{"formula": "NaFeS2", "sg": "P41212", "xc": "r2SCAN meta-GGA", "density [g/cm³]": 2.64, "energy above competing phases [meV/atom]": 12, "cohesive energy [eV/atom]": 3.81}